Computed values

When an O atom (bonded to 2 In and 2 Zn; 2.79 Å from the defect) at interstitial H (charge +1; as a hydroxyl; nearest metals Zn at 2.4 Å, In at 2.6 Å, Ga at 2.6 Å, In at 2.8 Å and In at 2.9 Å) in amorphous InGaZnO4 (cooled at 270 K/ps) is calculated with LAK on r2SCAN geometries (remark: such values missed their lab check; a learned potential made the glass), the quadrupole coupling C_Q of ¹⁷O is 0.81 MHz.
We ran r2SCAN on Si-doped polar orthorhombic Hf0.5Zr0.5O2 (Pca2₁) with Si on 3.12% of cation sites (stress-free, one quasi-random Zr16Hf15SiO64 cell) (remark: not checked against measurements) and found that its mean optical permittivity is 4.85.
When a B interstitial defect (B_{i}) in zincblende Si0.5Ge0.5 (F-43m) (an ordered alloy, in its lowest form at each charge) is calculated with HSE06 (remark: not checked against measurements), the relaxation volume (charge +1, Fermi level at the valence band top) is -0.1 Å³, the relaxation volume (charge +1, Fermi level at the conduction band bottom) is -2.9 Å³, the slope of the formation energy with tensile biaxial strain in the (001) plane (charge +1, Fermi level at the valence band top) is 1 meV/%, the slope of the formation energy with tensile strain under uniaxial stress along [110] (charge +1, Fermi level at the valence band top, minimum over orientations) is -8 meV/% and the slope of the formation energy with tensile strain under uniaxial stress along [110] (charge +1, Fermi level at the valence band top, maximum over orientations) is 9 meV/%.
We ran rev-vdW-DF2 on OH adsorbed on Si-terminated MnP-type RhSi(011) (axes b < a < c) and found that its shortest bond from adsorbate O to surface Si is 1.66 Å and its O-H bond length within the adsorbate is 0.97 Å.
When loss of one H atom from adsorbed CH3CHCH to the surface, forming CH2CHCH* and H*, on Si-terminated NiSi2(111) is calculated with optB88-vdW//rev-vdW-DF2 (remark: not checked against measurements), the reaction energy (each species adsorbed separately) is 0.08 eV.
We ran r2SCAN on an In atom (neighbours O at 2.09, 2.14, 2.16, 2.17, 2.25 and 2.30 Å; nearest metal Zn at 2.91 Å; 4.92 Å from the defect) at an O vacancy (charge +1; the missing O was bonded to 2 In and 1 Ga; nearest metals In at 2.0 Å, In at 2.1 Å, Ga at 2.8 Å, Zn at 3.7 Å and Ga at 3.8 Å) in amorphous InGaZnO_x (In/Ga/Zn molar ratio 2/1/1) (remark: a learned potential made the glass; this form is never the stable one in HSE06) and found that its net s spin on the atom (in its PAW sphere) is 0.001 electrons, its net p spin on the atom (in its PAW sphere) is 0.001 electrons and its net d spin on the atom (in its PAW sphere) is 0.000 electrons.
When a Pbcn Hf0.5Zr0.5O2 (111) slab in vacuum (5 cation layers) (indexed on a 4.9 × 5.7 × 5.2 Å cell, Hf and Zr in alternate planes, bare) is calculated with one-shot HSE06 on r2SCAN+rVV10 orbitals and geometries (remark: this method missed its lab check; it may have no barrier to the lower form; only metastable; the k-mesh can miss a band edge), the ionisation energy (from the bulk band edge, face with the higher vacuum level) is 8.56 eV and the ionisation energy (from the bulk band edge, face with the lower vacuum level) is 8.40 eV.
When P42/nmc-phase HfO2 whose cation sites are 18.8% Sm and whose O sites are 4.69% vacant, the vacancies compensating the dopant (stress-free, one quasi-random Hf26Sm6O61 cell) is calculated with r2SCAN+rVV10 (remark: the tetragonal cell is distorted, and is tetragonal only on average; the cell is held, and may deform if free; nearer to cubic than to tetragonal), the effective polar phonon frequency is 213 cm-1.
We ran LAK on r2SCAN geometries on an H atom (neighbours In at 1.80 Å (which has 4 O), Zn at 1.92 Å (4 O); nearest O at 2.66 and 2.70 Å) at an O vacancy holding one H (charge 0; as H on metal; the missing O was bonded to 1 In, 1 Ga and 1 Zn; nearest metals In at 1.9 Å, Zn at 2.1 Å, Ga at 2.3 Å, In at 3.3 Å and In at 3.4 Å) in amorphous In-Ga-Zn oxide (In:Ga:Zn = 2:3:1) (remark: a learned potential made the glass; it may ionize in a larger cell; this form is never the stable one in HSE06) and found that its net s spin on the atom (in its PAW sphere) is 0.050 electrons.
We ran r2SCAN-D4//ωB97X-D3(BJ) on SO2H2 → HSO2 + H (gas phase) (remark: not checked against measurements) and found that its bond dissociation energy at 0 K is 2.77 eV.
We ran PBEsol at r2SCAN's lattice on a Ge atom occupying a Si lattice site neighboring interstitial O (Ge_{Si}–O_{i}) in low quartz (SiO2) (charge -2, C1 symmetry, atom: the defect's O, with 1 Si and 1 Ge as neighbours) and found that its single-atom (Einstein) wavenumber (stiffest axis, with all other atoms held) is 713 cm-1.
We ran HSE06 ΔSCF on r2SCAN geometries on a Ga atom occupying a Zn lattice site neighboring a Sn atom occupying a Zn lattice site (GaZn–SnZn) in ZnO (charge +1, atom: Ga with 4 O at 1.84 to 1.87 Å, part of the defect) (remark: such values missed their lab check, which had only other elements) and found that its core-level Ga 2p binding-energy shift (relative to Ga on Zn's site at charge +1) is -0.22 eV.